First-principles data

## amorphous Y/Al-doped Ta₂O₅ (14 cation % Y and 6 cation % Al)
r2SCAN+rVV10 results
remark: a learned potential made the glass; this method failed its lab check; its conductivities tend to be low
Allen-Feldman thermal conductivity (600 K): 0.812 W/(m K)

## amorphous germanium-tellurium-selenium (22 at.% Ge, 63 at.% Te and 15 at.% Se)
r²SCAN results
remark: a learned potential made the glass
static dielectric constant: 27.249

## amorphous Si65Al18B17 oxynitride with 64% N
r²SCAN results
remark: a learned potential made the glass
static dielectric constant: 7.366

## a-B₀.₅₃₄N₀.₄₆₆:H (12 at.% H, ρ = 2.816 g/cm³)
r2SCAN+rVV10 results
remark: a learned potential made the glass; the glass is under strong stress
pressure: 10.3 GPa

## amorphous Sb19Se47S34
r2SCAN+rVV10 results
remark: a learned potential made the glass; this method failed its lab check; its conductivities tend to be low
Allen-Feldman thermal conductivity (100 K): 0.129 W/(m K)
Allen-Feldman thermal conductivity (150 K): 0.135 W/(m K)
Allen-Feldman thermal conductivity (200 K): 0.138 W/(m K)
Allen-Feldman thermal conductivity (250 K): 0.139 W/(m K)
Allen-Feldman thermal conductivity (400 K): 0.141 W/(m K)
Allen-Feldman thermal conductivity (500 K): 0.141 W/(m K)

## amorphous La49Al23Zr16Sc12 oxide
r2SCAN+rVV10 results
remark: a learned potential made the glass
electronic dielectric constant: 4.08
static dielectric constant: 22.5

## amorphous Co77P23
r²SCAN results
remark: a learned potential made the glass
harmonic heat capacity (500 K): 0.456 J/(g K)
harmonic heat capacity (600 K): 0.462 J/(g K)

## a-SiO₂, substitutional Au impurity at the Si site (AuSi), mean over sites
r²SCAN results
remark: the same calculation in HSE06 failed its lab check; a learned potential made the glass
transition level above valence band (0/-1): 1.68 eV
transition level above valence band (-1/-2): 4.78 eV